- GaNiBa₂F₉ [P2₁]: r2SCAN calculated E_CBM − E_VBM over the mesh k-points only (may exceed the true E_g, taken as 0 if below 0.1 eV) 3.29 eV
- Pd₂CoNaSi₂ [Imm2]: PBE calculated E_CBM − E_VBM over the mesh k-points only (may exceed the true E_g, taken as 0 if below 0.1 eV) 0.00 eV
- CoCr₃Pr₂Ge₄ [P4̄m2]: PBE (remark: 4f levels left out) calculated E_CBM − E_VBM over the mesh k-points only (may exceed the true E_g, taken as 0 if below 0.1 eV) 0.00 eV
- Cr₂TiNa₆F₁₈ [P321]: PBE+U calculated E_CBM − E_VBM over the mesh k-points only (may exceed the true E_g, taken as 0 if below 0.1 eV) 1.90 eV
- Sn₈Zn₃Eu [I4₁/amd]: PBE+U calculated E_CBM − E_VBM over the mesh k-points only (may exceed the true E_g, taken as 0 if below 0.1 eV) 0.00 eV
- ZnMnSi₂O₆ [C2/c]: PBE+U calculated E_CBM − E_VBM over the mesh k-points only (may exceed the true E_g, taken as 0 if below 0.1 eV) 2.85 eV
- Co4Ga13P4 [F-43m]: PBE calculated E_CBM − E_VBM over the mesh k-points only (may exceed the true E_g, taken as 0 if below 0.1 eV) 0.00 eV
- Sr2CoAu2O6 [I4/mmm]: PBE+U calculated E_CBM − E_VBM over the mesh k-points only (may exceed the true E_g, taken as 0 if below 0.1 eV) 0.00 eV
- IrMnBa₃O₆ [R3̄c]: PBE+U calculated E_CBM − E_VBM over the mesh k-points only (may exceed the true E_g, taken as 0 if below 0.1 eV) 0.00 eV
- Cs₄SbFeO₅ [Cm]: r2SCAN calculated E_CBM − E_VBM over the mesh k-points only (may exceed the true E_g, taken as 0 if below 0.1 eV) 0.76 eV
- Ag₄Gd₃Ge [I4/mcm]: PBE+U calculated E_CBM − E_VBM over the mesh k-points only (may exceed the true E_g, taken as 0 if below 0.1 eV) 0.00 eV
- Ga₂Fe₃C [P4₁32]: PBE calculated E_CBM − E_VBM over the mesh k-points only (may exceed the true E_g, taken as 0 if below 0.1 eV) 0.00 eV